DFT results

In2B3As3Sb2 (space group Imm2), at p = 16 GPa
functional: LDA
electronic DOS in a window of about ±0.2 eV centered on the Fermi energy: 0.344 states/eV per atom

AgCuSn (space group I4mm)
functional: r2SCAN
volume per atom: 18 Å³/atom

ordered WSi0.75Ge1.25 (space group Imm2), at p = 5 GPa
functional: HISS+SOC
calculated band-gap energy: 0.0 eV

InZnTi4N2 (space group P-6m2)
functional: r2SCAN
formation energy per atom: -1.2 eV/atom

ordered Sn0.6Ge0.4Se2 (space group P-3m1)
functional: r²SCAN+rVV10
remark: doubtful: it relaxed to a cell whose proportions differ from the given one's by over 8%
formation energy per atom: -0.3 eV/atom

RhMoNb6 (space group Cmmm)
functional: PBEsol
electronic DOS in a window of about ±0.2 eV centered on the Fermi energy: 0.607 states/eV per atom
shear modulus (VRH average): 79.31 GPa
modulus of elasticity (Hill average): 211.4 GPa
VRH Poisson's ratio: 0.333
polycrystalline P-wave velocity: 5.790 km/s
aggregate shear-wave velocity VS: 2.897 km/s

Al3Ni5 (space group Cmmm), under biaxial strain of +2% in the (100) plane
functional: PBEsol
calculated band-gap energy: 0.0 eV

AlAgO2 (space group P6_3/mmc)
functional: GLLB-SC
calculated band-gap energy: 2.6 eV
measured: AlAgO2 (orthorhombic β, Pna21): band gap = 2.95 eV

GaTiSi (space group Cmcm), under biaxial strain of +1.2% in the (001) plane
functional: HSE06
electronic DOS in a window of about ±0.2 eV centered on the Fermi energy: 0.353 states/eV per atom
E_strained − E_unstrained: 3.269 meV per atom
average in-plane normal stress (+ tensile, − compressive): 2.986 GPa

LaSrO4 (space group Cm)
functional: r2SCAN
softest optical mode frequency at q = 0 (negative if unstable): 98.36 cm-1

PdLi2H6 (space group Fm-3m)
functional: r²SCAN+SOC
remark: doubtful: it includes the strain energy of another functional's geometry
formation energy per atom: -0.2 eV/atom

Lu4N2O3 (space group C2/m), constrained to the La4N2O3 lattice
functional: LDA
calculated band-gap energy: 1.3 eV

Ga3Ag2Ba (space group P6/mmm)
functional: HSE06
remark: doubtful
electronic DOS in a window of about ±0.2 eV centered on the Fermi energy: 0.336 states/eV per atom

ordered Cd0.2Zn0.8Se0.8Te0.2 (space group R3m)
functional: SevenNet-l3i5 (machine-learned potential)
bulk modulus K: 50 GPa

ordered Na0.5Li1.5BeS2 (space group Cm)
functional: HSE06
remark: without LO-TO splitting
highest-frequency Γ mode without LO–TO splitting: 607 cm-1

Pd4Nb (space group I4/m)
functional: PBEsol
remark: without LO-TO splitting
highest-frequency Γ mode without LO–TO splitting: 203 cm-1

Ti2S (space group P-3m1)
functional: optB88-vdW
calculated band-gap energy: 0.0 eV
measured: Ti2S (Pnnm): band gap = 0 eV (metallic, no gap)

ordered TiMoS2.5Te1.5 (space group P3m1)
functional: HSE06+D3(BJ)
formation energy per atom: -0.9 eV/atom

Ti2SnS2Se4 (space group C2)
functional: rVV10
softest optical mode frequency at q = 0 (negative if unstable): 39.32 cm-1

Al2ScYN4 (space group R3m), under biaxial strain of -2.4% in the (10-10) plane
functional: PBEsol on HSE06 bands + SOC
300 K electron mobility averaged over x, y and z: 332.6 cm²/Vs
electron mobility at 300 K averaged over directions in the strained plane: 359.9 cm²/Vs
electron drift mobility at 300 K, perpendicular to the strain plane: 278.0 cm²/Vs
300 K hole mobility μp, avg. over crystal directions: 275.7 cm²/Vs
mean mobility of holes parallel to the strained plane at 300 K: 317.6 cm²/Vs
out-of-plane hole mobility at 300 K (normal to the strain plane): 191.9 cm²/Vs

Ca6AlGa3As8 (space group P1)
functional: r2SCAN
hole conductivity effective mass (directional harmonic mean): 0.257 m_0
largest normal-mode wavenumber at the simulation cell's Brillouin-zone center: 344.2 cm-1
mixing enthalpy with respect to C2/c Ca3Al2As4 and C2/c Ca3Ga2As4: 0.189 meV per atom

Tl2MgSiTe4 (space group I-42m), uniaxially strained by -1.5% along [100]
functional: PBEsol
volume per atom: 30 Å³/atom

ordered In0.75Al0.25As0.5P0.5 (space group Fmm2)
functional: SCAN
calculated minimum direct band gap: 0.967 eV

MgSrO2 (space group P4/nmm)
functional: HSE06
ρ_calc: 4.366 g/cm³
mean nearest-neighbour (NN) spacing: 2.107 Å
lattice constant a: 3.817 Å
cell parameter along the c axis: 7.514 Å
average Sr-site bond length (14 nearest neighbors): 2.994 Å

Al2ZnZr (space group P4/mmm), constrained to the ZrAuAl2 lattice
functional: HSE06
remark: without LO-TO splitting
highest-frequency Γ mode without LO–TO splitting: 312 cm-1

ordered Sn0.75Si0.25O2 (space group P3)
functional: PBEsol
largest normal-mode wavenumber at the simulation cell's Brillouin-zone center: 1070 cm-1

ZnNi2Sc2 (space group Immm)
functional: r2SCAN
λe-ph: 0.328
conduction-electron mean free path at 300 K: 6.234 nm

W3V (space group P4/mmm)
functional: r2SCAN
formation energy per atom: -0.1 eV/atom

TiNbWAl (space group P4mm), at 5 GPa
functional: HISS+SOC
volume per atom: 16 Å³/atom

Be2ZnCdS4 (space group Pm)
functional: MACE-MPA-0 (machine-learned potential)
formation energy per atom: -0.8 eV/atom

SnHf2N (space group R3m)
functional: PBEsol
volume per atom: 16 Å³/atom

Sc2BiAsO6 (space group R3m)
functional: MS-B86bl
volume per atom: 15 Å³/atom